| Compound | Space group | Case | Theory | Remark | Phonon thermal conductivity degradation (T = 300 K) [%] | Extra thermal resistivity at T = 300 K [m K/kW] |
|---|---|---|---|---|---|---|
| alpha-aluminium oxide | R-3c, #167 | In on the Al site (In(Al)), neutral, 1e20 defects/cm³, averaged over directions | HSE06 (partly with r2SCAN force constants) + T-matrix and Boltzmann transport | the same calculation in r2SCAN missed its lab check | 25 | 9.1 |
| Ge (germanium) | - | Si interstitial defect (Si(i)), charge +2, no free-carrier scattering, 1e20 defects/cm³ | HSE06 (partly with r2SCAN force constants) + T-matrix and Boltzmann transport | the same calculation in r2SCAN missed its lab check on dopants that give free carriers; from a small supercell, whose images affect the defect strongly | 30 | 6.5 |